A neutral missing N atom (VN) (site 3 of 3) in Sc₃InN₄ in Pmmm (32-atom cell) was studied in DFT (r2SCAN), where its mean outward shift of the defect site's first shell of neighbours equals 0.032 Å and its largest shift of a host atom equals 0.129 Å.
Within DFT-PBE, the (110) surface of MnFeNi₂ in Pmmm (6.3 Å film) is found to have a surface energy of 1.87 J/m2.
A neutral Cu vacancy (next to 4 Al, 2 Cu and 6 Ni) in Ni3Cu3Al2 in P-4m2 (32-atom cell, from the pure elements) was studied in DFT (r2SCAN) (remark: doubtful: it includes the strain energy of another functional's geometry), where its formation energy equals 1.27 eV.
Within DFT-PBE, the (110) surface of zincblende SnGe (6.5 Å film, hydrogen-capped) is found to have an electron affinity of 3.69 eV.